Simulation summary

the clean Au(111) surface after uptake of 20.6 F atoms/nm² (A = 0.87 nm² per surface cell) was studied in RPBE//r2SCAN+rVV10 (remark: a rebuilt layer, which a real surface needn't reach; r2SCAN+rVV10 missed its lab check on level shifts), where its WF equals 7.26 eV and its work function change relative to the unmodified surface equals 2.27 eV. the clean Rh(100) surface after uptake of 3.5 I atoms/nm² (A = 1.15 nm² per surface cell) was studied in rev-vdW-DF2//r2SCAN+rVV10 (remark: r2SCAN+rVV10 missed its lab check on level shifts; r2SCAN+rVV10's magnetism here may be an artefact), where its WF equals 4.35 eV and its work function change relative to the unmodified surface equals -1.03 eV. the clean Nb(110) surface after uptake of 3.3 Br atoms/nm² (A = 0.92 nm² per surface cell) was studied in RPBE//r2SCAN+rVV10 (remark: r2SCAN+rVV10 missed its lab check on level shifts), where its WF equals 4.03 eV and its work function change relative to the unmodified surface equals -0.36 eV. the clean Ir(111) surface after uptake of 5.2 O atoms/nm² (A = 0.76 nm² per surface cell) was studied in r2SCAN+rVV10 (remark: this method missed its lab check on level shifts), where its WF equals 6.03 eV and its work function change relative to the unmodified surface equals 0.38 eV.